Calculated properties

compound	space group	system	functional	remark	result
Zn2Ge3O8	-	(100) film, about 10 Å thick (on the ordered crystal's own axes), with Mg for the outermost Zn	HSE12s	-	ionization potential (IP) 6.88 eV
cubic InN	F-43m	substitutional Pt impurity at the In site, substitution level 1/27	r²SCAN	-	lattice parameter a 4.996 Å
tetragonal LaCuCoP2	I-4m2	-	GGA-PBEsol	-	heat of formation -0.89 eV atom⁻¹
rhombohedral RbHS(11-20) surface	R3m	thickness t = 7.7 Å	optB86b-vdW	-	ionization potential (IP) 4.64 eV
MgMoN2	P63/mmc	Te substituting for Mg, 1 in 8	PET-OMAD-S+D3(BJ) (machine-learned potential)	-	substitution energy E_sub 7.64 eV
triclinic Al2Ga2PAs2Sb	P1	-	SCAN	-	direction-averaged hole mass mh (harmonic mean) 0.194 m_e
tetragonal Sc4AgZn5	P4/mmm	neutral Zn vacancy defect (site 2 of 3), 40-atom host supercell	GGA-PBEsol	-	electronic density of states near the Fermi level (within about 0.4 eV) 0.766 states/eV per atom
monoclinic SrTa2V2O11	Cm	substitutional Nb impurity at the vanadium site (site 2 of 2), substitution level 1/4	GGA-PBEsol	doubtful: two programs disagree under PBEsol	substitution energy E_sub -0.44 eV
rhombohedral TaNb2WC3	R3m	neutral antisite W on the Ta sublattice, 28-atom host supercell	LDA	-	electronic density of states near the Fermi level (within about 0.4 eV) 0.440 states/eV per atom
monoclinic Sr2ZnNBi(010) surface	P21/m	thickness t = 6.3 Å	HISS	-	calculated VBM–CBM gap 1.33 eV
monoclinic La2AgP2O(110) surface	C2/m	thickness t = 4.0 Å	r2SCAN+D3(BJ)	-	ionization potential (IP) 2.92 eV
BaAuNiSn2	-	film, in (100) orientation,, ~9 Å thick, indexed on the ordered crystal's axes	optB86b-vdW	-	electron work function 3.84 eV
cubic V6IrGa	Pm-3	-	MVS	-	electronic density of states near the Fermi level (within about 0.4 eV) 0.888 states/eV per atom
SrAl2As2	P63/mmc	-	GGA-PBEsol	-	heat of formation -0.65 eV atom⁻¹
hexagonal La3AuGa3Ge2(10-10) surface	P-62m	thickness t = 6.3 Å	HSE	-	electronic density of states near the Fermi level (within about 0.2 eV) 0.275 states/eV per atom
trigonal BaOsBiO6	P312	-	r²SCAN	-	lattice parameter a 5.610 Å; c-axis lattice parameter 5.551 Å